With r2SCAN+SOC, we obtain for holes in melilite-type Ba2MgGe2O7 (remark: The holes are so heavy that they may hop rather than move in bands, which the calculation assumes) a thermopower at 900 K for a doping level of 1e+18 cm⁻³ of 879 μV K⁻¹, a thermopower at 900 K for a doping level of 1e+19 cm⁻³ of 681 μV K⁻¹, a thermopower at 900 K for a doping level of 1e+20 cm⁻³ of 482 μV K⁻¹ and a thermopower at 900 K for a doping level of 1e+21 cm⁻³ of 284 μV K⁻¹.
With HSE06+SOC, we obtain for electrons in Sr2MgBi2 (Cmc21) a thermopower at 900 K for a doping level of 1e+18 cm⁻³ of -272 μV K⁻¹, a thermopower at 900 K for a doping level of 1e+19 cm⁻³ of -285 μV K⁻¹ and a thermopower at 900 K for a doping level of 1e+20 cm⁻³ of -140 μV K⁻¹.
Calculations on holes in chalcopyrite-type BeSiP2 with HSE06+SOC yield a thermopower at 900 K for a doping level of 1e+18 cm⁻³ of 692 μV K⁻¹, a thermopower at 900 K for a doping level of 1e+19 cm⁻³ of 494 μV K⁻¹, a thermopower at 900 K for a doping level of 1e+20 cm⁻³ of 298 μV K⁻¹ and a thermopower at 900 K for a doping level of 1e+21 cm⁻³ of 123 μV K⁻¹.
With r2SCAN+SOC, we obtain for electrons in Ga2TeSe4 (I4/m) a thermopower at 900 K for a doping level of 1e+18 cm⁻³ of -714 μV K⁻¹, a thermopower at 900 K for a doping level of 1e+19 cm⁻³ of -516 μV K⁻¹, a thermopower at 900 K for a doping level of 1e+20 cm⁻³ of -322 μV K⁻¹ and a thermopower at 900 K for a doping level of 1e+21 cm⁻³ of -148 μV K⁻¹.
Calculations on CB electrons in monoclinic AgP3S6 (P2/c) with HSE06+SOC yield a thermopower at 900 K for a doping level of 1e+18 cm⁻³ of -741 μV K⁻¹, a thermopower at 900 K for a doping level of 1e+19 cm⁻³ of -543 μV K⁻¹, a thermopower at 900 K for a doping level of 1e+20 cm⁻³ of -346 μV K⁻¹ and a thermopower at 900 K for a doping level of 1e+21 cm⁻³ of -159 μV K⁻¹.
With HSE06+SOC, we obtain for CB electrons in monoclinic W2SeS3 (Pm) a thermopower at 900 K for a doping level of 1e+18 cm⁻³ of -701 μV K⁻¹, a thermopower at 900 K for a doping level of 1e+19 cm⁻³ of -504 μV K⁻¹, a thermopower at 900 K for a doping level of 1e+20 cm⁻³ of -313 μV K⁻¹ and a thermopower at 900 K for a doping level of 1e+21 cm⁻³ of -154 μV K⁻¹.
With HSE06+SOC, we obtain for electrons in BiZnF5 (C2/c) a thermopower at 900 K for a doping level of 1e+18 cm⁻³ of -717 μV K⁻¹, a thermopower at 900 K for a doping level of 1e+19 cm⁻³ of -518 μV K⁻¹, a thermopower at 900 K for a doping level of 1e+20 cm⁻³ of -321 μV K⁻¹ and a thermopower at 900 K for a doping level of 1e+21 cm⁻³ of -132 μV K⁻¹.
With r2SCAN+SOC, we obtain for holes in melilite-type La2Be2GeO7 a thermopower at 900 K for a doping level of 1e+18 cm⁻³ of 754 μV K⁻¹, a thermopower at 900 K for a doping level of 1e+19 cm⁻³ of 556 μV K⁻¹, a thermopower at 900 K for a doping level of 1e+20 cm⁻³ of 358 μV K⁻¹ and a thermopower at 900 K for a doping level of 1e+21 cm⁻³ of 169 μV K⁻¹.